Calculated properties

* HfZrPt (Fmmm, #69): r2SCAN resistivity times mean free path along worst axis 19.8 ×10⁻¹⁶ Ω m², spin polarisation of current 6 %
* Hf$_{2}$Zr$_{3}$Co$_{2}$ (C2/m, #12): r2SCAN resistivity times mean free path along worst axis 28.8 ×10⁻¹⁶ Ω m²
* La$_{2}$Pd$_{2}$Au (Cmmm, #65): r2SCAN resistivity times mean free path along worst axis 15.3 ×10⁻¹⁶ Ω m²
* Ba$_{5}$BiI$_{5}$ (C2/m, #12): r2SCAN+rVV10 resistivity times mean free path along worst axis 64.6 ×10⁻¹⁶ Ω m²
* La2Sc2Ge2O (I4/mmm): r2SCAN resistivity times mean free path along worst axis 55.2 ×10⁻¹⁶ Ω m², spin polarisation of current 39 %
* YMgSi (Pnma, #62): r2SCAN resistivity times mean free path along worst axis 28.9 ×10⁻¹⁶ Ω m², spin polarisation of current 6 %
* SrPd$_{3}$AuIn (P$\bar{6}$m2, #187): r2SCAN resistivity times mean free path along worst axis 27.6 ×10⁻¹⁶ Ω m²
* La$_{2}$Pt$_{4}$AgZn$_{3}$ (P$\bar{4}$m2, #115): r2SCAN resistivity times mean free path along worst axis 17.7 ×10⁻¹⁶ Ω m²
* MoRh$_{3}$Pt$_{12}$ (P4/mmm, #123): r2SCAN resistivity times mean free path along worst axis 12.9 ×10⁻¹⁶ Ω m², spin polarisation of current -7 %
* RhCu$_{5}$Zn$_{6}$ (Cmmm, #65): r2SCAN resistivity times mean free path along worst axis 11.9 ×10⁻¹⁶ Ω m²
* Ba$_{7}$Ga$_{10}$ (R$\bar{3}$m, #166): r2SCAN resistivity times mean free path along worst axis 99.3 ×10⁻¹⁶ Ω m², spin polarisation of current 20 %
* Ba$_{4}$IrAu (I4/mcm, #140): r2SCAN resistivity times mean free path along worst axis 39.7 ×10⁻¹⁶ Ω m²
* ZrPdAg (P6$_{3}$/mmc, #194): r2SCAN resistivity times mean free path along worst axis 17.4 ×10⁻¹⁶ Ω m²
* FePd$_{4}$Zn (P4/mmm, #123): r2SCAN resistivity times mean free path along worst axis 15.1 ×10⁻¹⁶ Ω m²
* Ti$_{3}$AsTe$_{3}$ (P6$_{3}$/m, #176): r2SCAN+rVV10 resistivity times mean free path along worst axis 109 ×10⁻¹⁶ Ω m², spin polarisation of current -13 %
* MnTa2Se5 (Cmcm): r2SCAN+rVV10 resistivity times mean free path along worst axis 305 ×10⁻¹⁶ Ω m², spin polarisation of current -6 %